Relaxed structures from a DFT study of Fe on Ga's site next to S on N's site in GaN (P63mc)

They can include metastable forms, forms that only their symmetry keeps from distorting, and reference structures, such as a clean host or a free molecule. Many lattices were held, and may come from another functional. Learned potentials proposed many of the starting structures, and made any amorphous part.

A supercell with the defect (1 Fe, 77 Ga, 77 N and 1 S atoms, net moment 4 μB), relaxed in HSE06:
156
Lattice="11.1438 -2.7574 5.1846 -1.592 -8.2721 10.3692 6.3679 -5.5148 -10.3692" pbc="T T T"
N 7.989 -6.481 -8.416
Ga 6.363 -7.35 -7.777
N 9.544 -7.36 -5.825
N 12.704 -7.355 -5.825
N 6.363 -7.345 -5.826
N 4.747 -4.612 -5.785
Ga 6.374 -9.188 -5.196
Ga 4.768 -6.457 -5.16
Ga 7.957 -6.455 -5.161
Ga 11.13 -6.436 -5.186
N 6.387 -9.18 -3.254
N 6.365 -3.68 -3.252
N 9.55 -9.192 -3.229
N 12.724 -9.196 -3.231
N 15.883 -9.238 -3.234
N 4.774 -6.443 -3.218
N 7.953 -6.435 -3.22
N 11.113 -6.431 -3.233
N 3.182 -3.679 -3.218
Ga 14.296 -10.152 -2.594
Ga 4.782 -10.069 -2.613
Ga 7.958 -10.111 -2.591
Ga 11.135 -10.116 -2.591
Ga 6.367 -7.357 -2.58
Ga 9.538 -7.357 -2.584
Ga 12.68 -7.357 -2.59
Ga 4.778 -4.6 -2.595
Ga 7.956 -4.593 -2.599
Ga 15.702 -7.476 -2.51
N 6.507 -12.934 -0.712
N 4.779 -9.996 -0.705
N 7.962 -10.111 -0.633
N 11.144 -10.109 -0.637
N 14.321 -10.112 -0.642
N 9.553 -7.353 -0.634
N 12.727 -7.353 -0.636
N 3.17 -7.332 -0.634
N 6.383 -7.337 -0.633
N 4.785 -4.601 -0.643
N 7.962 -4.59 -0.649
N 11.146 -4.6 -0.645
N 3.2 -1.862 -0.634
Fe 4.781 -12.03 -0.418
Ga 7.984 -11.957 -0.009
Ga 14.326 -11.951 -0.008
Ga 11.162 -11.947 0.001
Ga 3.203 -9.186 -0.014
Ga 6.355 -9.189 -0.011
Ga 9.549 -9.193 0.003
Ga 12.732 -9.191 0.004
Ga 4.779 -6.438 -0.007
Ga 7.965 -6.424 -0.003
Ga 11.138 -6.433 0.006
Ga 14.305 -6.427 0.025
Ga 3.193 -3.69 -0.006
Ga 6.371 -3.678 -0.003
Ga 1.611 -0.922 -0.013
S 4.774 -11.947 1.867
N 14.321 -11.937 1.933
N 3.194 -3.699 1.948
N 9.555 -3.689 1.93
N 9.556 -14.709 1.953
N 8.021 -11.95 1.959
N 11.172 -11.941 1.955
N 9.554 -9.19 1.958
N 12.735 -9.185 1.955
N 3.156 -9.141 1.955
N 6.398 -9.145 1.958
N 1.572 -6.415 1.951
N 4.78 -6.432 1.952
N 7.977 -6.417 1.951
N 11.145 -6.432 1.957
N 6.373 -3.676 1.952
Ga 9.607 -12.871 2.595
Ga 12.754 -12.869 2.593
Ga 7.966 -10.107 2.599
Ga 11.148 -10.107 2.594
Ga 14.32 -10.11 2.601
Ga 9.557 -7.35 2.593
Ga 12.732 -7.351 2.599
Ga 3.162 -7.308 2.587
Ga 6.393 -7.312 2.591
Ga 1.586 -4.583 2.585
Ga 4.786 -4.6 2.592
Ga 7.968 -4.587 2.593
Ga 11.145 -4.59 2.59
Ga 3.211 -1.88 2.59
Ga 6.371 -1.839 2.592
Ga 6.582 -12.991 2.675
Ga 4.776 -9.864 2.674
N 14.194 -15.687 4.47
N 1.597 -10.114 4.546
N 11.141 -10.11 4.548
N 6.366 -7.355 4.546
N 9.553 -7.353 4.547
N 3.184 -7.348 4.54
N 12.73 -7.345 4.55
N 1.595 -4.589 4.534
N 4.773 -4.599 4.545
N 7.944 -4.616 4.545
N 11.143 -4.585 4.547
N 6.395 -12.881 4.585
N 9.559 -12.867 4.551
N 12.74 -12.868 4.551
N 4.773 -10.081 4.586
N 7.959 -10.11 4.553
Ga 12.715 -14.714 5.173
Ga 4.773 -11.95 5.16
Ga 7.982 -11.939 5.209
Ga 11.155 -11.948 5.187
Ga 3.165 -9.175 5.208
Ga 6.382 -9.182 5.209
Ga 9.555 -9.189 5.185
Ga 12.728 -9.182 5.183
Ga 1.596 -6.423 5.172
Ga 4.776 -6.433 5.184
Ga 7.958 -6.441 5.183
Ga 11.141 -6.423 5.182
Ga 3.185 -3.682 5.187
Ga 6.364 -3.677 5.179
Ga 9.533 -3.675 5.169
N 12.672 -14.708 7.141
N 11.143 -11.948 7.141
N 9.55 -9.192 7.138
N 7.952 -6.459 7.135
N 1.614 -6.424 7.115
N 4.778 -6.436 7.135
N 11.137 -6.426 7.137
N 7.962 -11.943 7.151
N 3.178 -9.188 7.15
N 6.368 -9.198 7.151
Ga 0.043 -7.372 7.737
Ga 9.551 -12.869 7.776
Ga 12.734 -12.866 7.779
Ga 1.59 -10.114 7.788
Ga 4.771 -10.118 7.771
Ga 7.964 -10.107 7.787
Ga 11.139 -10.109 7.778
Ga 6.361 -7.362 7.777
Ga 9.553 -7.356 7.776
Ga 3.189 -7.349 7.784
N 4.777 -10.117 9.722
N 7.965 -10.107 9.736
N 11.146 -10.109 9.732
N 3.22 -7.354 9.734
N 6.375 -7.353 9.722
N 9.557 -7.352 9.729
Ga 7.962 -11.952 10.354
Ga 11.142 -11.953 10.358
Ga 3.189 -9.193 10.363
Ga 6.362 -9.189 10.354
Ga 9.555 -9.189 10.378
N 11.148 -11.968 12.301
N 6.351 -9.181 12.298
N 9.557 -9.19 12.338
Ga 7.925 -10.126 12.919
